Simulation summary

At the DFT-LDA level, the (110) face of PbSn2S2Se (Cmc2_1) (17.0 Å thick) (remark: doubtful: the cells may differ in a second way, such as a distortion that only some of them made, so their differences needn't come from the stated change) shows an ionization potential (IP) of 4.93 eV.
According to r²SCAN, Fr4TlBr5 (I4) has a formation energy from the elements of -1.84 eV/atom.
At the HSE level, Y_Ga^{×} in Y2Ir3Ga intermetallic (R-3m) (48-atom cell, chemical potentials of the pure elements) (remark: doubtful: it includes the strain energy of another functional's geometry) shows a defect formation enthalpy ΔH_f of 1.68 eV.
According to HSE, the (110) face of TiCoAgAl intermetallic (P4mm) (16.1 Å thick) (remark: doubtful: it includes the strain energy of another functional's geometry) has a surface energy of 1.32 J m⁻².
At the PET-OMat-S (machine-learned potential) level, VSnS4 (P21/c) shows a wavenumber of the lowest-lying optical phonon at the Brillouin zone centre (negative if imaginary) of -28.26 1/cm.
At the HSE level, MgLaYAg intermetallic (P4mm) shows a N(E) within ~0.2 eV of E_F of 0.645 states/eV per atom and an average v_F of 4.092 10⁵ m/s.
According to AM05, La substituting for Ca in Ca2Ni4InSb3 (C222) (1 in 6) (remark: doubtful: it includes the strain energy of another functional's geometry) has a substitution energy of -0.80 eV.
According to EV93, the (100) face of thallium zinc fluoride Tl2ZnF4 (I4/mmm) (10.3 Å thick) has an ionization potential (IP) of 5.49 eV.
According to MS-B86bl, BeGeSb2 (I-42d) (remark: doubtful: it includes the strain energy of another functional's geometry) has a formation energy from the elements of 0.04 eV/atom.
At the r²SCAN level, V_Si^{×} in barium strontium silicide BaSrSi (F-43m) (simulation box of 24 atoms) shows a mean radial displacement of the defect's first coordination shell (positive outward) of 0.195 Å and a maximum change in position of a host atom of 0.461 Å.
According to HSE, Cd_Ga in chalcopyrite silver gallium selenide (substituted fraction x = 1/10) has a theoretical widest DOS gap near the Fermi level E_F of 1.316 eV and a theoretical energy gap between occupied and unoccupied states of 0.000 eV. When undoped AgGaSe2 (chalcopyrite, I-42d) is measured, the band gap is 1.8 eV (298 K, direct).
At the GGA-PBEsol level, neutral antisite vanadium on the tin sublattice (10-fold site) in ZrV6Sn4 intermetallic (C2/m) (simulation box of 33 atoms) (remark: doubtful: it relaxed to a cell whose proportions differ from the given one's by over 8%) shows a N(E) within ~0.4 eV of E_F of 0.793 states/eV per atom.
At the r²SCAN level, Bi_Te (site 1 of 3) in a sheet of WMoSeTe3 (substituted fraction x = 1/18) shows a substitution energy of 1.63 eV.
At the PET-OMat-S (machine-learned potential) level, Nb4Co2Ag intermetallic (Cmmm) shows a modulus of rigidity (Hill average) of 77.13 GPa, a Young's modulus (Voigt–Reuss–Hill average) of 201.6 GPa, an ω_max(Γ) of the simulation cell of 350.8 1/cm, a formation energy referenced to the P6/mmm phases of Nb4Co3 and Nb4Ag3 of 49.66 meV/atom, a Poisson's ratio from the Hill-averaged bulk and shear moduli of 0.306 and a longitudinal sound speed in the polycrystalline material of 5.548 km/s.
According to HSE06+D3, SbS2 (C2/m) has an average interlayer distance d of 4.937 Å.
According to r2SCAN+SOC, V_Zn^{×} (next to 2 Ga and 1 Zn) in Ba3Zn4Ga2 intermetallic (C2/m) (simulation box of 27 atoms) has a N(E) within ~0.4 eV of E_F of 0.800 states/eV per atom.